| crystal | case | functional | remark | net Mo atom uptake per ALD cycle at 400 °C [atoms/nm²] |
|---|---|---|---|---|
| thermal ALD of Mo on Mo(110) from Mo(PhMe)2, then O3 | doses: 10 Pa for 2 s then 100 Pa for 10 s, with 5 s purges | a mean-field microkinetic model on RPBE//rev-vdW-DF2 (worse than guessing on published processes) | this model missed its lab check; depends on steps whose barriers are unknown; the model has no sink for the precursor's carbon, so any that stays limits growth; saturation is unsure, as dense layers rebuild the surface; no growth of Mo; that may be false, as this functional puts deposition too far uphill | 0.015 |